Within ωB97M-V//r2SCAN+rVV10, TMA on the clean In0.5Ga0.5As(110) surface (non-dissociative adsorption, θ = 0.69 nm⁻²) (remark: the same calculation in r2SCAN+rVV10 missed its lab check; the alloy is an ordered stand-in; counts from the monomer, though the vapour can be largely dimers) is found to have a binding energy to the surface (negative if bound) of -1.27 eV.